Calculated properties

Sr3MoO6 (space group C2/m), at 20 GPa by CAM-B3LYP -> onset of strong absorption (10 per μm) 7.431 eV, reflectance at 589 nm 9.749 %, refractive index at 589 nm 1.908, extinction coefficient at 589 nm 0.000, refractive index at 193 nm 2.231, extinction coefficient at 193 nm 0.000
O2PbSn (space group Pmmn), with the lattice vectors of BaSnO2 by sX-LDA -> onset of strong absorption (10 per μm) 1.505 eV, reflectance at 589 nm 18.07 %, refractive index at 589 nm 2.303, extinction coefficient at 589 nm 0.578, refractive index at 193 nm 1.786, extinction coefficient at 193 nm 1.204
Ba2O2S2Sn (space group P2_1/m) by DFT-PBEsol -> onset of strong absorption (10 per μm) 3.111 eV, reflectance at 589 nm 18.84 %, refractive index at 589 nm 2.534, extinction coefficient at 589 nm 0.001, refractive index at 193 nm 2.116, extinction coefficient at 193 nm 1.506
Cl4FrK2Rb (space group P2/m) by DD-RSH-CAM -> onset of strong absorption (10 per μm) 8.899 eV, reflectance at 589 nm 3.856 %, refractive index at 589 nm 1.489, extinction coefficient at 589 nm 0.000, refractive index at 193 nm 1.595, extinction coefficient at 193 nm 0.000